{"compound": "CrSe (chromium(II) selenide)", "space_group": "P6_3/mmc", "method": "vdW-DF-cx", "calculated band gap [eV]": 0.0}
{"compound": "Al3Ga2InAs6", "space_group": "P3m1", "system": "uniaxial strain ∥ [11-20]: +1.6%", "method": "DFT-PBEsol", "directional harmonic mean hole mass ⟨1/mh*⟩⁻¹ [mₑ]": 0.183, "E_strain [meV/atom]": 1.801, "σ (uniaxial, tension positive) [GPa]": 1.535}